Simulation summary

Q: What does HSE06 on r²SCAN+rVV10 geometries give for Pca2₁ Hf<sub>0.5</sub>Zr<sub>0.5</sub>O<sub>2</sub> ((011) epitaxial film, biaxial strain of -3%, alloy modelled by one Hf<sub>16</sub>Zr<sub>16</sub>O<sub>64</sub> SQS, spatially uniform switching via a tetragonal structure)?
A: The calculated band gap (at the transition state) is 5.84 eV.

Q: What does HSE06 on r²SCAN+rVV10 geometries give for PtSSe(Se-Pt-S)/HfS<sub>2</sub> in AbC AbC stacking, PtSSe on top and its atoms listed from the bottom (stacking written from the bottom layer up, anion sites capitalized, lattice mismatch fully accommodated by strain) (remark: not checked against measurements)?
A: The calculated band gap is 1.20 eV.

Task: estimate the r2SCAN result for La/H co-substituted tetragonal Hf<sub>0.5</sub>Zr<sub>0.5</sub>O<sub>2</sub> of space group P42/nmc, with La on 3.12% of cation sites and H on 1.56% of anion sites (stress-free, Zr<sub>16</sub>Hf<sub>15</sub>LaO<sub>63</sub>H SQS supercell, one configuration) (remark: not checked against measurements).
Answer: calculated band gap (counting any defect levels) 4.64 eV

Q: What does HSE06 on r²SCAN+rVV10 geometries give for wurtzite AlN co-doped with Be (8.33% of cation sites) and Si (8.33% of cation sites) (cell relaxed to zero stress, single Al<sub>40</sub>Be<sub>4</sub>Si<sub>4</sub>N<sub>48</sub> SQS, all units switched together via the layered hexagonal phase)?
A: The calculated band gap (at the transition state) is 4.46 eV.

Task: estimate the HSE06 on r²SCAN+rVV10 geometries result for wurtzite GaN with Zn on 8.33% of the cation sites and Sn on 8.33% of the cation sites (stress-free, one quasi-random Ga40Zn4Sn4N48 cell, lowest unconstrained path found for polarization reversal in 48 formula units).
Answer: calculated band gap (at the transition state) 2.19 eV

Task: estimate the r2SCAN result for tetragonal (P42/nmc) Hf<sub>0.5</sub>Zr<sub>0.5</sub>O<sub>2</sub>:Mg with Mg at a cation-site fraction of 6.25% and compensating V_O at an O-site fraction of 3.12% (on a (111) polar-phase template at +2% epitaxial strain, in its own energetically favored orientation, one Hf<sub>15</sub>Zr<sub>15</sub>Mg<sub>2</sub>O<sub>62</sub> quasirandom configuration) (remark: not checked against measurements; the tetragonal cell is distorted, and is tetragonal only on average).
Answer: calculated band gap (counting any defect levels) 4.49 eV

Task: estimate the r²SCAN+rVV10 result for vacancy-compensated Sc-doped Pca2₁ ZrO<sub>2</sub>, Sc on 12.5% of cation sites and vacancies on 3.12% of O sites (on a (001) polar-phase template at 0% epitaxial strain, in its own energetically favored orientation, one Zr<sub>28</sub>Sc<sub>4</sub>O<sub>62</sub> quasirandom configuration) (remark: not checked against measurements).
Answer: calculated band gap (counting any defect levels) 4.05 eV

Q: What does HSE06 on r²SCAN+rVV10 geometries give for polar orthorhombic (Pca21) HfO2 with Sc on 6.25% of the cation sites and compensating vacancies on 1.56% of the O sites ((111) film at 0% biaxial strain, one quasi-random Hf30Sc2O63 cell, uniform polarization reversal with oxygen crossing the cation planes, through Pbcm)?
A: The calculated band gap (at the transition state) is 4.91 eV.

Q: What does HSE06 on r²SCAN+rVV10 geometries give for polar orthorhombic (Pca21) ZrO2 with Si on 3.12% of the cation sites and Ce on 3.12% of the cation sites (stress-free, one quasi-random Zr30SiCeO64 cell, uniform polarization reversal with oxygen crossing the cation planes, through Pbcm)?
A: The calculated band gap (at the transition state) is 3.85 eV.

Task: estimate the r²SCAN+rVV10 result for rock-salt MgO with 1 Nb for Mg and 3 Li for Mg in 16 formula units (lowest arrangement found, stress-free, space group Fmm2) (remark: not checked against measurements).
Answer: calculated band gap 3.49 eV

Task: estimate the r²SCAN+rVV10 result for rocksalt-structured Zn<sub>0.67</sub>Mg<sub>0.33</sub>O with substitutional Zr (4.17% of cation sites) and charge-compensating cation vacancies (4.17% of cation sites) (stress-free, Zn<sub>28</sub>Mg<sub>16</sub>Zr<sub>2</sub>O<sub>48</sub> SQS supercell, one configuration) (remark: the same calculation in HSE06 missed its lab check).
Answer: calculated band gap (counting any defect levels) 2.50 eV

Task: estimate the HSE06 on r²SCAN+rVV10 geometries result for wurtzite ZnO with Ca on 41.7% of the cation sites (stress-free, one quasi-random Zn28Ca20O48 cell, lowest unconstrained path found for polarization reversal in 48 formula units).
Answer: calculated band gap (at the transition state) 3.37 eV

Task: estimate the HSE06 on r²SCAN+rVV10 geometries result for tetragonal HfO<sub>2</sub> (P42/nmc) whose cation sites are 12.5% La and 6.25% Si and whose O sites are 3.12% vacant for charge compensation (stress-free, Hf<sub>26</sub>La<sub>4</sub>Si<sub>2</sub>O<sub>62</sub> SQS supercell, one configuration) (remark: not checked against measurements; the tetragonal cell is distorted, and is tetragonal only on average).
Answer: calculated band gap (counting any defect levels) 5.75 eV

Q: What does HSE06 on r²SCAN+rVV10 geometries give for AlN, layered hexagonal, buckling suppressed by constraint, Zr dopant on 6.25% and compensating V<sub>cation</sub> on 2.08% of cation sites (film constrained in plane to the (0001) net of the wurtzite phase, equibiaxial strain -2%, alloy modeled by one Al<sub>44</sub>Zr<sub>3</sub>N<sub>48</sub> SQS) (remark: this method missed its lab check)?
A: The calculated band gap (counting any defect levels) is 3.59 eV.

Task: estimate the r²SCAN+rVV10 result for cubic rocksalt (B1) AlN with strontium and tin substituting 8.33% and 8.33% of the cations, respectively (stress-free, Al<sub>40</sub>Sr<sub>4</sub>Sn<sub>4</sub>N<sub>48</sub> SQS supercell, one configuration) (remark: the same calculation in HSE06 missed its lab check).
Answer: calculated band gap (counting any defect levels) 3.66 eV

Q: What does HSE06 on r²SCAN+rVV10 geometries give for polar orthorhombic (Pca21) ZrO2 with In on 6.25% of the cation sites and compensating vacancies on 1.56% of the O sites ((111) film at +2% biaxial strain, one quasi-random Zr30In2O63 cell, uniform polarization reversal through the tetragonal structure)?
A: The calculated band gap (at the transition state) is 5.05 eV.

Q: What does DD-PBE0 on r²SCAN+rVV10 geometries give for Mg-substituted perovskite BaZrO<sub>3</sub> (1 Mg on Ba sites per 8 formula units) (stress-free, space group Amm2) (remark: not checked against measurements)?
A: The calculated band gap is 5.32 eV.

Task: estimate the rev-vdW-DF2 result for a 3-layer stack of α-In2Se3 (fourfold side down) in AbBcA CaAbC BcCaB stacking (atomic planes listed from the bottom, A/B/C for anions and a/b/c for cations) (remark: not checked against measurements; rough, as the gap is nearly or fully closed; a negative gap means that bands overlap).
Answer: calculated band gap -0.08 eV

Q: What does HSE06 on r²SCAN+rVV10 geometries give for wurtzite GaN co-doped with Be (8.33% of cation sites) and Ge (8.33% of cation sites) (no applied stress, one quasirandom Ga<sub>40</sub>Be<sub>4</sub>Ge<sub>4</sub>N<sub>48</sub> supercell, lowest-energy route found for polarity inversion of 48 f.u., path unconstrained)?
A: The calculated band gap (at the transition state) is 2.98 eV.

Task: estimate the r²SCAN+rVV10 result for antipolar ZrO<sub>2</sub>, orthorhombic, SG 61 (Pbca) (epitaxially strained to the (011) plane of the polar phase at +2% biaxial strain, in its own lowest-energy orientation) (remark: not checked against measurements).
Answer: calculated band gap 4.26 eV

Task: estimate the HSE06 on r²SCAN+rVV10 geometries result for wurtzite AlN with Ga on 16.7% of the cation sites and Lu on 16.7% of the cation sites (stress-free, one quasi-random Al32Ga8Lu8N48 cell) (remark: this method missed its lab check).
Answer: calculated band gap (counting any defect levels) 4.41 eV

Q: What does HSE06 on r²SCAN+rVV10 geometries give for the nonpolar orthorhombic Pbcn polymorph of HfO<sub>2</sub> at an In cation fraction of 6.25% and a compensating O-vacancy site fraction of 1.56% (on a (001) polar-phase template at 0% epitaxial strain, in its own energetically favored orientation, one Hf<sub>30</sub>In<sub>2</sub>O<sub>63</sub> quasirandom configuration) (remark: not checked against measurements)?
A: The calculated band gap (counting any defect levels) is 4.80 eV.

Q: What does HSE06 on r²SCAN+rVV10 geometries give for antipolar orthorhombic Pbca Hf<sub>0.5</sub>Zr<sub>0.5</sub>O<sub>2</sub> with an aluminum cation fraction of 12.5% and a compensating oxygen-vacancy concentration of 3.12% of O sites (on a (001) polar-phase template at -2% epitaxial strain, in its own energetically favored orientation, one Hf<sub>14</sub>Zr<sub>14</sub>Al<sub>4</sub>O<sub>62</sub> quasirandom configuration) (remark: not checked against measurements)?
A: The calculated band gap (counting any defect levels) is 5.28 eV.

Q: What does HSE06 on r²SCAN+rVV10 geometries give for Ga-doped m-Hf<sub>0.75</sub>Zr<sub>0.25</sub>O<sub>2</sub> (P21/c), 6.25 cat% Ga, with 1.56% compensating O vacancies (stress-free, Hf<sub>23</sub>Zr<sub>7</sub>Ga<sub>2</sub>O<sub>63</sub> SQS supercell, one configuration) (remark: not checked against measurements)?
A: The calculated band gap (counting any defect levels) is 5.39 eV.